First-principles data

Calculations on the tetragonal CaC2 (0 0 1) surface (I4/mmm, No. 139) (thickness t = 12.7 Å) with HSE06 yield an electron affinity of 3.99 eV.
Calculations on a nanosheet of monoclinic WMoO6 (Pm, No. 6) (1 monolayer) with LDA (remark: doubtful) yield an electron affinity of 7.29 eV.